Computed values

| Compound | Case | Method | Remark | Result |
|---|---|---|---|---|
| a-InGaZnO4 obtained at a quenching rate of 270 K ps⁻¹ | Ga atom (bonded to 4 O at 1.82 to 1.94 Å), melt-quench model no. 7, without defects | r2SCAN meta-GGA | such values missed their lab check; a learned potential made the glass | nuclear quadrupole coupling constant C_Q of ⁷¹Ga 18.1 MHz; quadrupolar asymmetry parameter ηQ 0.49 |
| a-InGaZnO (In:Ga:Zn = 1:4:1) | Ga atom (bonded to 5 O at 1.87 to 2.02 Å), melt-quench model no. 2, without defects | LAK on r2SCAN geometries | such values missed their lab check; a learned potential made the glass | nuclear quadrupole coupling constant C_Q of ⁷¹Ga -16.9 MHz |
| a-InGaZnO (In:Ga:Zn = 3:2:1) | Ga atom (with a share of the trapped electrons; neighbours O at 1.88, 1.92 and 1.94 Å; nearest metal In at 2.62 Å; 2.08 Å from the defect) at an O vacancy holding one H (charge -1; as H on metal; the missing O was bonded to 2 In, 1 Ga and 1 Zn; nearest metals Ga at 2.1 Å, In at 2.1 Å, Zn at 2.4 Å, In at 2.5 Å and In at 3.6 Å) | r2SCAN meta-GGA | such values missed their lab check; a learned potential made the glass; metals trap two of the electrons, and in HSE06 such forms are almost never as stable as charge +1; includes a lasting rearrangement of the glass | nuclear quadrupole coupling constant C_Q of ⁷¹Ga 46.0 MHz; quadrupolar asymmetry parameter ηQ 0.30 |
| amorphous In-Ga-Zn oxide (In:Ga:Zn = 1:3:2) | Ga atom (bonded to 4 O; 2.78 Å from the defect) at an O vacancy holding one H (charge +1; as H on metal; the missing O was bonded to 1 In and 3 Ga; nearest metals Ga at 1.6 Å, Ga at 2.3 Å, In at 2.4 Å, Ga at 2.5 Å and Ga at 3.1 Å) | HSE06 on r2SCAN geometries | such values missed their lab check; a learned potential made the glass | nuclear quadrupole coupling constant C_Q of ⁷¹Ga 14.7 MHz |
| Ga2O3 in the amorphous phase | Ga atom (bonded to 4 O; 2.79 Å from the defect) at an O vacancy holding two H (charge 0; as two H on metals; the missing O was bonded to 3 Ga; nearest metals Ga at 1.8 Å, Ga at 1.8 Å, Ga at 2.5 Å, Ga at 3.1 Å and Ga at 3.5 Å) | LAK on r2SCAN geometries | such values missed their lab check; a learned potential made the glass | nuclear quadrupole coupling constant C_Q of ⁷¹Ga -19.6 MHz |
| a-InGaZnO (In:Ga:Zn = 5:1:3) | Ga atom (neighbours O at 1.89, 1.91, 1.98 and 2.11 Å; H at 1.61 Å; nearest metal In at 2.99 Å; 1.61 Å from the defect) at an O vacancy holding one H (charge -1; as H on metal; the missing O was bonded to 1 Ga and 2 Zn; nearest metals In at 1.6 Å, In at 1.8 Å, Zn at 1.9 Å, Zn at 3.5 Å and In at 3.6 Å) | r2SCAN meta-GGA | such values missed their lab check; a learned potential made the glass; it may ionize in a larger cell; metals trap two of the electrons, and in HSE06 such forms are almost never as stable as charge +1 | nuclear quadrupole coupling constant C_Q of ⁷¹Ga 10.2 MHz; quadrupolar asymmetry parameter ηQ 0.82 |
| amorphous Ga-Zn oxide (Ga:Zn = 5:1) | Ga atom (bonded to 5 O; 3.55 Å from the defect) at interstitial H (charge -1; as a hydroxyl; nearest metals Ga at 2.6 Å, Zn at 2.7 Å, Ga at 3.1 Å, Ga at 3.2 Å and Ga at 3.3 Å) | HSE06 on r2SCAN geometries | such values missed their lab check; a learned potential made the glass; metals trap two of the electrons, and in HSE06 such forms are almost never as stable as charge +1; includes a lasting rearrangement of the glass | nuclear quadrupole coupling constant C_Q of ⁷¹Ga -14.4 MHz |
| amorphous Ga-Zn oxide (Ga:Zn = 1:5) | Ga atom (bonded to 4 O; 2.46 Å from the defect) at interstitial H (charge -1; as a hydroxyl; nearest metals Zn at 2.3 Å, Zn at 2.4 Å, Ga at 2.5 Å, Zn at 2.5 Å and Zn at 2.6 Å) | LAK on r2SCAN geometries | such values missed their lab check; a learned potential made the glass; it may ionize in a larger cell; metals trap two of the electrons, and in HSE06 such forms are almost never as stable as charge +1; includes a lasting rearrangement of the glass | nuclear quadrupole coupling constant C_Q of ⁷¹Ga 20.2 MHz |
| a-InGaZnO (In:Ga:Zn = 4:2:3) | Ga atom (bonded to 5 O; 4.00 Å from the defect) at interstitial H (charge -1; as a hydroxyl; nearest metals Zn at 2.3 Å, Ga at 2.3 Å, Zn at 2.6 Å, Zn at 2.7 Å and In at 2.7 Å) | HSE06 on r2SCAN geometries | such values missed their lab check; a learned potential made the glass; metals trap two of the electrons, and in HSE06 such forms are almost never as stable as charge +1 | nuclear quadrupole coupling constant C_Q of ⁷¹Ga 15.9 MHz |
| a-InGaZnO (In:Ga:Zn = 1:3:6) | Ga atom (bonded to 4 O; 3.74 Å from the defect) at interstitial H (charge -1; as H on metal; nearest metals Zn at 1.6 Å, Ga at 2.4 Å, Zn at 2.8 Å, Zn at 2.9 Å and Zn at 3.0 Å) | LAK on r2SCAN geometries | such values missed their lab check; a learned potential made the glass; usually not the lowest form at this charge | nuclear quadrupole coupling constant C_Q of ⁷¹Ga -20.8 MHz |
| a-InGaZnO (In:Ga:Zn = 1:1:4) | Ga atom (bonded to 5 O; 3.16 Å from the defect) at interstitial H (charge +1; as a hydroxyl; nearest metals Zn at 2.3 Å, Zn at 2.4 Å, Zn at 2.4 Å, In at 2.5 Å and Zn at 2.6 Å) | LAK on r2SCAN geometries | such values missed their lab check; a learned potential made the glass; includes a lasting rearrangement of the glass; the sign means little, as η is near 1 | nuclear quadrupole coupling constant C_Q of ⁷¹Ga -17.3 MHz |
| amorphous InGaO_x (In/Ga = 1/5) | Ga atom (bonded to 5 O; 3.91 Å from the defect) at interstitial H (charge +1; as a hydroxyl; nearest metals Ga at 2.3 Å, Ga at 2.4 Å, Ga at 2.5 Å, In at 3.1 Å and In at 3.2 Å) | HSE06 on r2SCAN geometries | such values missed their lab check; a learned potential made the glass | nuclear quadrupole coupling constant C_Q of ⁷¹Ga -18.7 MHz |
| amorphous GaZnO_x (Ga/Zn = 2/1) | Ga atom (bonded to 5 O; 3.70 Å from the defect) at interstitial H (charge -1; as a hydroxyl; nearest metals Zn at 2.4 Å, Zn at 2.5 Å, Zn at 2.6 Å, Zn at 2.8 Å and Ga at 2.8 Å) | LAK on r2SCAN geometries | such values missed their lab check; a learned potential made the glass; metals trap two of the electrons, and in HSE06 such forms are almost never as stable as charge +1; includes a lasting rearrangement of the glass | nuclear quadrupole coupling constant C_Q of ⁷¹Ga -11.7 MHz |
| a-InGaZnO (In:Ga:Zn = 2:1:1) | Ga atom (bonded to 4 O; 3.05 Å from the defect) at interstitial H (charge -1; as a hydroxyl; nearest metals Ga at 2.5 Å, Ga at 2.6 Å, In at 2.8 Å, Ga at 3.1 Å and Ga at 3.1 Å) | HSE06 on r2SCAN geometries | such values missed their lab check; a learned potential made the glass; it may ionize in a larger cell; metals trap two of the electrons, and in HSE06 such forms are almost never as stable as charge +1; includes a lasting rearrangement of the glass; the sign means little, as η is near 1 | nuclear quadrupole coupling constant C_Q of ⁷¹Ga -11.1 MHz |
| a-InGaZnO (In:Ga:Zn = 3:1:1) | Ga atom (bonded to 4 O at 1.85 to 1.89 Å), melt-quench model no. 4, without defects | HSE06 on r2SCAN geometries | such values missed their lab check; a learned potential made the glass | nuclear quadrupole coupling constant C_Q of ⁷¹Ga 28.4 MHz |
| a-InGaZnO (In:Ga:Zn = 1:2:1) | Ga atom (bonded to 4 O at 1.83 to 1.88 Å) (the higher in coupling of 2 such), melt-quench model no. 4, without defects | r2SCAN with semicore states | such values missed their lab check; a learned potential made the glass | nuclear quadrupole coupling constant C_Q of ⁷¹Ga 15.8 MHz |